First-principles data

compound & symmetry & system & method & remark & result \\
\hline
H$_3$F$_2$ & P1, no. 1 & external pressure of 4.5 GPa & vdW-DF-cx & - & computed E$_g$^dir 8.926 eV \\
Ag$_2$CdGeSe$_2$S$_2$ & P1, no. 1 & - & HSE06 hybrid DFT & - & computed E$_g$^dir 1.536 eV \\
ZrPt2SSe5 & P3m1 & +0.75% uniaxial strain along [0001] & HISS+SOC & doubtful & computed E$_g$^dir 1.226 eV \\
Mg$_3$Cd$_4$S$_5$Se$_2$ & R3m, no. 160 & - & r2SCAN0+SOC & - & computed E$_g$^dir 3.489 eV \\
KCaAs & P4/nmm & on the lattice of KCaP & HSE06 hybrid DFT & - & computed E$_g$^dir 2.548 eV \\
ordered MgS$_{0.2}$Se$_{0.2}$Te$_{0.6}$ & R3m & - & r2SCAN+D3(BJ)-ATM & - & computed E$_g$^dir 2.358 eV \\
ZnPbSn2P3Sb & P1 & - & LAK & - & computed E$_g$^dir 1.016 eV \\
BeZnGe$_2$As$_4$ & I$\bar{4}$, no. 82 & +0.5% uniaxial strain parallel to [110] & HSE06 hybrid DFT & - & computed E$_g$^dir 1.552 eV; energy difference ΔE with respect to the unstrained lattice 0.209 meV/atom; uniaxial stress σ (positive in tension) 0.631 GPa \\